First-principles data

r2SCAN+rVV10 gives AgAsSe3 (P21) a mean atomic volume of 25 Å3/atom.

GGA-PBEsol predicts that Nb4V3Mn11 (No. 123) has a mean atomic volume of 12 Å3/atom.

r2SCAN+U predicts that LaTi7O12 (No. 29) has a mean atomic volume of 12 Å3/atom.

r2SCAN+rVV10 gives AgZn2InSe4 (No. 156) a mean atomic volume of 22 Å3/atom.

r²SCAN gives InSi6 (No. 164) a mean atomic volume of 21 Å3/atom.

GGA-PBEsol gives Mo9Ge (P21/m) a mean atomic volume of 15 Å3/atom.

r2SCAN+U+rVV10 predicts that Cu7MgO8 (No. 2) has a mean atomic volume of 10 Å3/atom.

r²SCAN predicts that Sc2Si (No. 13) has a mean atomic volume of 20 Å3/atom.